Simulation summary

Compound & Case & Functional & Remark & Core-level Mo 3d5/2 binding energy (from the Fermi level, calibrated to one measured line) [eV] & Core-level Mo 3d5/2 binding-energy shift (relative to the substrate's own line) [eV] \\
\hline
bare Mo(110) surface & surface Mo atom (bonded to H and 10 Mo, and to C of the adsorbate; 0.2 Å above the adsorbate-free surface's top heavy atom) beside intact adsorbed InMe3, θ = 0.89 nm⁻² & RPBE ΔSCF on r2SCAN+rVV10 geometries & its lab check passed, but had no case like this; partly dissociated, with a bond stretched by over 18%; at best metastable, as a reacted form is lower & 227.92 & 0.03 \\